L21 MnCo2Sn, uniaxial strain ε = -1.5% along [110] | SevenNet-l3i5 (machine-learned potential) | ΔE vs. the undeformed cell: 0.524 meV atom⁻¹ | uniaxial tensile stress (negative in compression): -0.746 GPa
hexagonal LaAuSn (P6_3mc, #186), -2% biaxial strain parallel to (0001) | vdW-DF | ΔE vs. the undeformed cell: 9.290 meV atom⁻¹ | mean in-plane stress σ∥ (positive = tensile): -2.485 GPa
cubic HgTe (F-43m, #216), +3% uniaxial deformation along [111], cell otherwise fixed | Stillinger-Weber (force field) | ΔE vs. the undeformed cell: 6.074 meV atom⁻¹ | uniaxial tensile stress (negative in compression): 1.902 GPa
beta-NaFeO2-type MgSiN2, +1.5% biaxial strain parallel to (100) | PBEsol | ΔE vs. the undeformed cell: 5.097 meV atom⁻¹ | mean in-plane stress σ∥ (positive = tensile): 5.048 GPa
Ag3AuTeSe (R3), +1.6% biaxial strain in the (0001) plane, other dimensions held | PET-MAD-S 1.6 (machine-learned potential) | ΔE vs. the undeformed cell: 2.935 meV atom⁻¹ | mean in-plane stress σ∥ (positive = tensile): 1.156 GPa
B2 FeSi, +2% biaxial strain parallel to (110) | LDA | ΔE vs. the undeformed cell: 10.64 meV atom⁻¹ | mean in-plane stress σ∥ (positive = tensile): 8.273 GPa
rocksaline MgMoN2, [0001], [11-20] shear strain component = +6.75% | PBEsol | ΔE vs. the undeformed cell: 24.36 meV atom⁻¹ | shear stress σs: 12.00 GPa
orthorhombic Pt2SeS (Fmmm, #69), uniaxial strain ε = -0.75% along [100] | rev-vdW-DF2 | ΔE vs. the undeformed cell: 0.401 meV atom⁻¹ | uniaxial tensile stress (negative in compression): -0.861 GPa
trigonal Ge2As2Te5 (P-3m1, #164), -2.25% uniaxial deformation along [11-20], cell otherwise fixed | rVV10 | ΔE vs. the undeformed cell: 4.271 meV atom⁻¹ | uniaxial tensile stress (negative in compression): -2.145 GPa
spinel CdIn2O4, (111) in-plane biaxial strain of +2.4%, no out-of-plane cell relaxation | PBEsol | ΔE vs. the undeformed cell: 15.16 meV atom⁻¹ | mean in-plane stress σ∥ (positive = tensile): 6.921 GPa
tetragonal MgCdSe2 (P-4m2, #115), (001) in-plane biaxial strain of -3.6%, no out-of-plane cell relaxation | r2SCAN | ΔE vs. the undeformed cell: 27.22 meV atom⁻¹ | mean in-plane stress σ∥ (positive = tensile): -4.593 GPa
orthorhombic Si2CN4 (Aea2, #41), uniaxial strain ε = +2.4% along [100] | r2SCAN | ΔE vs. the undeformed cell: 3.413 meV atom⁻¹ | uniaxial tensile stress (negative in compression): 3.489 GPa